Computed values

HSE06 hybrid DFT run on interstitial H near the HfO2/Ga-terminated GaAs(001) interface, 4.4 Å into the amorphous HfO2 from interface 2, the lower cation-terminated (001) face of GaAs against HfO2, bonded to 1 O at charge +1, bonded to 2 Hf at charge -1 (remark: one site in one model; one charge is only metastable; includes a wider rearrangement of the stack; this method missed its lab check) finished: +1/-1 trap level above the GaAs valence band edge = 1.75 eV, E_C − E_t (+1/-1, GaAs) = -0.50 eV, E_t − E_v (+1/-1), a-HfO2 = 3.92 eV, conduction band minimum of amorphous HfO2 minus the (+1/-1) charge transition level = 1.64 eV
TASK run on single O vacancy near where Al2O3 meets the Ga-terminated (001) face of GaAs, 0.1 Å into the amorphous Al2O3 from interface 2, the lower cation-terminated (001) face of GaAs against Al2O3, at a site bonded to 1 Al + 2 Ga (remark: one site in one model; a metastable level in HSE06; a lower structure may be missing; the same calculation in HSE06 missed its lab check) finished: +2/+1 trap level above the GaAs valence band edge = 0.55 eV